Computed values

Task: estimate the BEEF-vdW result for a neutral N-on-Ag antisite in Mn3AgN (P-4m2) (30-atom cell).
Answer: density of states within about 0.4 eV of the Fermi level 0.765 states/eV per atom, spin polarisation near the Fermi level 4.29 %, net spin moment of the cell 0.403 μB and largest spin moment on one atom 3.500 μB